{"formula": "Hf-Pd-Zn compound HfPd₅Zn", "sg": "#123", "case": "neutral hafnium vacancy, periodic cell with 28 atoms", "xc": "DFT-r2SCAN", "average displacement of first-nearest-neighbor atoms away from the defect site [Å]": -0.046, "largest displacement of a host atom [Å]": 0.097}